First-principles data

CaZn5P4 (space group P-3m1) / r²SCAN / electronic density of states near the Fermi level (within about 0.2 eV) 0.055 states/eV per atom
Ga₂Al₂P₃Sb (space group R3m) / SCAN (remark: doubtful: it includes the strain energy of another functional's geometry) / formation energy -0.41 eV atom⁻¹